Calculated properties

## Zn6GeO8 (Fm-3m)
r²SCAN results
volume: 10.2 Å³ per atom

## SnSiGe2 (P3m1), substitutional Bi on the Sn site (Bi_Sn) (next to 4 Ge), 12.5% Bi
DFT-LDA results
density of states within about 0.4 eV of the Fermi level: 0.182 states/eV per atom